DFT results

Crystal	Space group	Case	Functional	Surface energy per unit area [J/m^2]
MgZr$_{2}$N(11-20) surface	No. 160	film 4.9 angstroms in thickness	PBEsol	1.7
Rh8Ni	I4/mmm	(110) surface, 16.9 Å film	r²SCAN+rVV10	3.0